[PET-OMat-S (machine-learned potential)] Hf3Pt2NiSi3 [No. 44]: G_VRH = 76.50 GPa, Young's modulus E in the Hill approximation = 194.5 GPa, ν_VRH = 0.271, longitudinal wave velocity of the polycrystalline aggregate = 4.708 km/s, shear sound speed (polycrystalline) = 2.637 km/s, Debye temperature from elastic constants = 333.9 K
[MACE-MPA-0+D3(BJ) (machine-learned potential)] HgZnSeTe [No. 1], P1-ordered, unlike-pair fraction 58%: G_VRH = 15.41 GPa, Young's modulus E in the Hill approximation = 41.79 GPa, highest Γ-point phonon frequency of the simulation cell = 205.4 cm^-1, energy per atom referenced to the Cc atomic arrangement = 8.687 meV per atom, ν_VRH = 0.356, longitudinal wave velocity of the polycrystalline aggregate = 3.173 km/s
[DFT-PBEsol] BaMgAg2Nb2O8 [No. 147], lattice fixed to that of BaMgAg2As2O8: G_VRH = 28.79 GPa, Young's modulus E in the Hill approximation = 79.92 GPa, C11 = 186.1 GPa, C12 = 144.7 GPa, C13 = 74.57 GPa
[SevenNet-l3i5 (machine-learned potential)] MnFe3Al2 [No. 164]: G_VRH = 74.36 GPa, Young's modulus E in the Hill approximation = 195.2 GPa, C11 = 308.7 GPa, C12 = 119.3 GPa, C13 = 100.2 GPa, C33 = 308.9 GPa
[r2SCAN+D3(BJ)] AlS [No. 164]: G_VRH = 19.86 GPa, Young's modulus E in the Hill approximation = 49.96 GPa, C11 = 118.7 GPa, C12 = 32.68 GPa, C13 = 9.71 GPa
[PET-OMAD-S (machine-learned potential)] Sc3RuIr2Al3 [No. 189]: G_VRH = 41.33 GPa, Young's modulus E in the Hill approximation = 112.4 GPa, C11 = 201.4 GPa, C12 = 135.8 GPa, C13 = 105.8 GPa, C33 = 143.0 GPa
[PET-OMat-S (machine-learned potential)] SrCaFeGeO6 [P4/nmm]: G_VRH = 92.79 GPa, Young's modulus E in the Hill approximation = 226.0 GPa, highest Γ-point phonon frequency of the simulation cell = 746.2 cm^-1, energy per atom referenced to the F-43m atomic arrangement = -3.152 meV per atom, ν_VRH = 0.218, longitudinal wave velocity of the polycrystalline aggregate = 7.111 km/s
[rVV10] ZnNi2Br6 [No. 162], lattice fixed to that of CdNi2Br6: G_VRH = 10.75 GPa, Young's modulus E in the Hill approximation = 27.22 GPa, C11 = 61.79 GPa, C12 = 20.22 GPa, C13 = 6.40 GPa, C33 = 18.91 GPa